We ran DFT-HSE06 on Mg on Si's site next to a vacancy of N in β-Si3N4 [P63/m] (in its lowest form at each charge) (remark: not checked against measurements) and found that its lowest principal value of the force dipole tensor at defect charge q = +1, Fermi level at the top of the valence band (positive when it dilates the crystal) is 13.7 eV, its middle eigenvalue of the elastic dipole tensor, charge state +1, E$_{F}$ at the valence band maximum (positive for lattice expansion) is 14.2 eV and its P$_{1}$ in the +1 charge state for E$_{F}$ = E$_{v}$ (elastic dipole principal values ordered P$_{1}$ ≥ P$_{2}$ ≥ P$_{3}$, positive for dilatation of the crystal) is 23.7 eV.
We ran LAK on r²SCAN geometries on an O atom (bonded to 2 In, 1 Ga and 1 Zn; 3.16 Å from the defect) (the higher in coupling of 2 such) at an O vacancy holding one H (charge -1; as H on metal; the missing O was bonded to 1 Ga and 3 Zn; nearest metals Zn at 1.8 Å, Zn at 1.9 Å, Zn at 2.0 Å, Ga at 3.0 Å and In at 3.3 Å) in amorphous InGaZnO4 (remark: such values missed their lab check; a learned potential made the glass; it may ionize in a larger cell; metals trap two of the electrons, and in HSE06 such forms are almost never as stable as charge +1) and found that its ¹⁷O quadrupolar coupling constant C_Q is 2.52 MHz.